Simulation summary

HSE06 (relaxed in HSE06) predicts that V_O in a-In-Ga-Zn-O (In:Ga:Zn = 1:1:2) (162-atom model no. 7, E_F = E_CBM, chemical potential from ½O2) (remark: a learned potential made the glass; not checked against measurements) has a formation energy of the energetically most favourable site, charge +2 of 2.46 eV and a formation energy of the energetically most favourable site, charge 0 of 2.61 eV.
HSE06 predicts that V_O in a-In-Ga-Zn-O (In:Ga:Zn = 1:3:2) (168-atom model no. 5, E_F = E_CBM, chemical potential from ½O2) (remark: a learned potential made the glass; not checked against measurements) has a formation energy of the energetically most favourable site, charge +2 of 2.90 eV and a formation energy of the energetically most favourable site, charge 0 of 2.55 eV.
HSE06 predicts that V_O in a-In-Ga-O (In:Ga = 2:1) (180-atom model no. 3, E_F = E_CBM, chemical potential from ½O2) (remark: a learned potential made the glass; not checked against measurements) has a formation energy of the energetically most favourable site, charge +2 of 1.11 eV and a formation energy of the energetically most favourable site, charge 0 of 1.84 eV.
HSE06 (relaxed in HSE06) gives interstitial H in non-crystalline In-Zn oxide of metal ratio In:Zn = 1:1 (162-atom model no. 4, E_F = E_CBM, chemical potential from ½H2) (remark: a learned potential made the glass; not checked against measurements; corrected for the glass's own relaxation) a formation energy of the energetically most favourable site, charge +1 of -1.54 eV.
HSE06 predicts that V_O in a-In-Ga-O (In:Ga = 1:1) (180-atom model no. 7, E_F = E_CBM, chemical potential from ½O2) (remark: a learned potential made the glass; not checked against measurements; corrected for the glass's own relaxation) has a formation energy of the energetically most favourable site, charge +2 of 1.98 eV.
HSE06 (relaxed in HSE06) gives an O vacancy in amorphous In-Ga-Zn oxide (In:Ga:Zn = 10:1:1) (177-atom sample no. 2, Fermi level at the conduction band minimum, against ½O2) (remark: a learned potential made the glass; not checked against measurements) a formation energy of the energetically most favourable site, charge +2 of 1.18 eV and a formation energy of the energetically most favourable site, charge 0 of 2.45 eV.
r²SCAN predicts that H interstitial in amorphous In-Ga-Zn-O (In:Ga:Zn = 1:2:1) (averaged across samples, E_F at the CBM, relative to half the H2 energy) (remark: a learned potential made the glass; not checked against measurements) has a formation energy of the energetically most favourable site, charge +1 of -1.07 eV and a most-stable-site formation energy (charge -1, only hydridic H counted at -1) of 0.60 eV.
HSE06 predicts that O vacancy in low-density a-InGaZnO4 (density 5.53 g/cm³) (168-atom model no. 7, E_F = E_CBM, chemical potential from ½O2) (remark: a learned potential made the glass; not checked against measurements) has a formation energy of the energetically most favourable site, charge +2 of 2.31 eV.
r²SCAN predicts that interstitial H in non-crystalline In-Ga oxide of metal ratio In:Ga = 1:5 (180-atom model no. 4, E_F = E_CBM, chemical potential from ½H2) (remark: a learned potential made the glass; not checked against measurements; includes a lasting rearrangement of the glass) has a formation energy of a hydroxyl with two nearby trapped electrons at the most stable site in charge state -1 of 0.04 eV.
DD-PBE0 gives V_O in a-In-Ga-Zn-O (In:Ga:Zn = 2:1:1) (171-atom model no. 5, E_F = E_CBM, chemical potential from ½O2) (remark: a learned potential made the glass; not checked against measurements; corrected for the glass's own relaxation) a formation energy of the energetically most favourable site, charge +2 of 2.89 eV.
DD-PBE0 predicts that amorphous In2O3 with an O vacancy (180-atom model no. 6, E_F = E_CBM, chemical potential from ½O2) (remark: a learned potential made the glass; not checked against measurements; corrected for the glass's own relaxation) has a formation energy of the energetically most favourable site, charge +2 of 1.79 eV.
r²SCAN gives interstitial H in non-crystalline Ga-Zn oxide of metal ratio Ga:Zn = 1:5 (150-atom model no. 3, E_F = E_CBM, chemical potential from ½H2) (remark: a learned potential made the glass; not checked against measurements) a formation energy of the energetically most favourable site, charge +1 of -0.84 eV, a most-stable-site formation energy (charge -1, only hydridic H counted at -1) of 0.64 eV and a formation energy of a hydroxyl with two nearby trapped electrons at the most stable site in charge state -1 of 0.42 eV.
HSE06 (relaxed in HSE06) gives H interstitial in amorphous In-Ga-Zn-O (In:Ga:Zn = 3:1:2) (168-atom model no. 2, E_F = E_CBM, chemical potential from ½H2) (remark: a learned potential made the glass; not checked against measurements) a formation energy of the energetically most favourable site, charge +1 of -1.39 eV and a most-stable-site formation energy (charge -1, only hydridic H counted at -1) of 0.60 eV.
r²SCAN predicts that V_O in a-In-Zn-O (In:Zn = 1:2) (156-atom model no. 4, E_F = E_CBM, chemical potential from ½O2) (remark: a learned potential made the glass; not checked against measurements) has a formation energy of the energetically most favourable site, charge +2 of 1.34 eV and a formation energy of the energetically most favourable site, charge 0 of 2.73 eV.
r²SCAN predicts that H interstitial in amorphous In-Ga-Zn-O (In:Ga:Zn = 1:3:6) (154-atom model no. 5, E_F = E_CBM, chemical potential from ½H2) (remark: a learned potential made the glass; not checked against measurements; includes a lasting rearrangement of the glass) has a formation energy of a hydroxyl with two nearby trapped electrons at the most stable site in charge state -1 of 0.70 eV.
HSE06 (relaxed in HSE06) gives V_O in a-In-Ga-Zn-O (In:Ga:Zn = 2:1:3) (162-atom model no. 3, E_F = E_CBM, chemical potential from ½O2) (remark: a learned potential made the glass; not checked against measurements) a formation energy of the energetically most favourable site, charge 0 of 2.78 eV.
HISS gives V_O in a-In-Ga-Zn-O (In:Ga:Zn = 5:1:3) (168-atom model no. 4, E_F = E_CBM, chemical potential from ½O2) (remark: a learned potential made the glass; not checked against measurements; corrected for the glass's own relaxation) a formation energy of the energetically most favourable site, charge +2 of 2.62 eV.
r²SCAN gives interstitial H in non-crystalline In-Ga oxide of metal ratio In:Ga = 1:2 (180-atom model no. 5, E_F = E_CBM, chemical potential from ½H2) (remark: a learned potential made the glass; not checked against measurements) a formation energy of the energetically most favourable site, charge +1 of -0.97 eV and a most-stable-site formation energy (charge -1, only hydridic H counted at -1) of 0.66 eV.
HSE06 predicts that interstitial H in amorphous In-Zn oxide (In:Zn = 2:1) (168-atom sample no. 8, Fermi level at the conduction band minimum, against ½H2) (remark: a learned potential made the glass; not checked against measurements; corrected for the glass's own relaxation) has a formation energy of the energetically most favourable site, charge +1 of -1.58 eV.
HSE06 (relaxed in HSE06) predicts that interstitial H in non-crystalline Ga-Zn oxide of metal ratio Ga:Zn = 5:1 (174-atom model no. 3, E_F = E_CBM, chemical potential from ½H2) (remark: a learned potential made the glass; not checked against measurements) has a formation energy of the energetically most favourable site, charge +1 of -0.35 eV and a most-stable-site formation energy (charge -1, only hydridic H counted at -1) of 0.08 eV.
HSE06 (relaxed in HSE06) predicts that amorphous Ga2O3 with an O vacancy (180-atom model no. 3, E_F = E_CBM, chemical potential from ½O2) (remark: a learned potential made the glass; not checked against measurements) has a formation energy of the energetically most favourable site, charge +2 of 3.56 eV and a formation energy of the energetically most favourable site, charge 0 of 2.92 eV.
DD-PBE0 predicts that interstitial H in non-crystalline Ga-Zn oxide of metal ratio Ga:Zn = 1:2 (156-atom model no. 3, E_F = E_CBM, chemical potential from ½H2) (remark: a learned potential made the glass; not checked against measurements; includes a lasting rearrangement of the glass) has a formation energy of a hydroxyl with two nearby trapped electrons at the most stable site in charge state -1 of -0.21 eV.
HSE06 (relaxed in HSE06) gives V_O in a-In-Ga-Zn-O (In:Ga:Zn = 4:1:1) (174-atom model no. 6, E_F = E_CBM, chemical potential from ½O2) (remark: a learned potential made the glass; not checked against measurements) a formation energy of the energetically most favourable site, charge +2 of 1.74 eV and a formation energy of the energetically most favourable site, charge 0 of 2.13 eV.
DD-PBE0 gives interstitial H in amorphous In-Ga-Zn oxide (In:Ga:Zn = 3:1:1) (168-atom sample no. 5, Fermi level at the conduction band minimum, against ½H2) (remark: a learned potential made the glass; not checked against measurements; includes a lasting rearrangement of the glass) a formation energy of a hydroxyl with two nearby trapped electrons at the most stable site in charge state -1 of -0.42 eV.